Calculated properties

[PBEsol] Mo₂AuC in No. 194: formation energy = -0.03 eV/atom
[r2SCAN] AuAg₄In in No. 156: formation energy = 0.02 eV/atom
[HSE06] K₃Sc₃TeSe₅ in No. 8: formation energy = -1.76 eV/atom
[PET-OMat-S (machine-learned potential)] LaNi₄Sn in No. 65: formation energy = -0.37 eV/atom
[HSE06] GeVTe₃ in No. 148 (remark: doubtful: it includes the strain energy of another functional's geometry): formation energy = -0.46 eV/atom
[PBEsol] ZrAuZn2 in Fm-3m: formation energy = -0.34 eV/atom
[r2SCAN] Ba₂MgCdAu₄Zn₂ in No. 21: formation energy = -0.57 eV/atom
[PBEsol] Ga₃In₂As₄Sb in No. 44: formation energy = -0.20 eV/atom
[AM05] ZrPdPt₇ in No. 42 (remark: doubtful: it includes the strain energy of another functional's geometry): formation energy = -0.50 eV/atom
[r²SCAN+SOC] Mg₆Pd₂Al in No. 164: formation energy = -0.31 eV/atom
[MACE-MPA-0 (machine-learned potential)] Ba3Ca in Fm-3m: formation energy = 0.02 eV/atom
[PET-MAD-S 1.6 (machine-learned potential)] CuZn2Ga in P4/mmm: formation energy = 0.00 eV/atom
[r2SCAN] CmNi₂ in No. 227 (remark: not the ground state): formation energy = -0.38 eV/atom
[PBEsol] CsLiSeO₄ in No. 216: formation energy = -1.50 eV/atom
[PBEsol] Au₃Zn₂Al in No. 65: formation energy = -0.27 eV/atom
[PBEsol] BaSrZn₂Si₂ in No. 164: formation energy = -0.43 eV/atom